Calculated properties

TiV₂CN₂ (P6₃/mmc, no. 194), spin-orbit: if heavy by phonons alone in r²SCAN, at 300 K -> resistivity due to electron-phonon scattering at 300 K 30.39 μΩ cm, electron MFP at 300 K (r²SCAN, incl. SOC correction if any) 12.5 nm
Fe4Co3Sn (R-3m) by phonons alone in PBEsol, with the spins held in order, at 300 K -> resistivity due to electron-phonon scattering at 300 K 11.44 μΩ cm, electron mean free path due to electron-phonon scattering at 300 K 14.2 nm
Ti₃NbN₄ (P6₃/mmc, no. 194), spin-orbit: if heavy by phonons alone in r²SCAN, at 300 K -> resistivity due to electron-phonon scattering at 300 K 51.12 μΩ cm, electron MFP at 300 K (r²SCAN, incl. SOC correction if any) 2.4 nm
Co₇Ni₈Ga (I4/mmm, no. 139) by phonons alone in PBEsol, with the spins held in order, at 300 K -> resistivity due to electron-phonon scattering at 300 K 3.53 μΩ cm, electron mean free path due to electron-phonon scattering at 300 K 42.5 nm